Computed values

* Zr9Ga7 in P312, trigonal: DFT (r2SCAN) calculated bandgap 0.00 eV
* NaAlSiO4 in I-4, tetragonal: hybrid DFT (HSE06) calculated bandgap 6.71 eV
* BaTaNbO6 in Pc, monoclinic: r2SCANh calculated bandgap 4.07 eV
* NaPdPCl6 in P1, triclinic: r2SCAN+rVV10 calculated bandgap 2.12 eV
* thallium arsenic selenide in R3m, rhombohedral: DD-r2SCANH with spin-orbit coupling calculated bandgap 1.07 eV; vs expt.: band gap = 1.3 eV
* sodium beryllium phosphate in R3c, rhombohedral: r2SCAN+rVV10 calculated bandgap 4.65 eV
* Ge3Ir2Te3 in R-3, rhombohedral, start: r²SCAN: GW (G0W0@r2SCAN) calculated bandgap 0.96 eV
* Cs7S4I8 in C222, orthorhombic: r2SCAN+rVV10 calculated bandgap 1.89 eV